First-principles data

RPBE//r2SCAN+rVV10 predicts that the reaction O-H* + Si2Cl6 → O-Si(SiCl3)Cl2* + HCl (first ligand exchange; SiCl3 = trichlorosilyl) on dried amorphous SiO2, with strained, exposed Si and 1.4 free OH per nm² (1.45 nm² cell) (remark: not checked against measurements; includes a rearrangement after desorption; one patch of a glass that a learned potential made) has a volatile by-product desorption energy of -0.74 eV.